DFT results

Cs6O7Ti2 (space group #14) by DFT-r2SCAN => field gradient Vzz (Ti) 2.60 ×10²¹ V/m², field gradient's asymmetry (Ti) 0.33, quadrupole coupling size (Ti) 15.5 MHz, highest NQR line (Ti) 3.29 MHz
YPd5P2 (space group Immm) by DFT-r2SCAN => field gradient Vzz (Y) -2.52 ×10²¹ V/m², field gradient's asymmetry (Y) 0.92, field gradient Vzz (P) 2.77 ×10²¹ V/m², field gradient's asymmetry (P) 0.46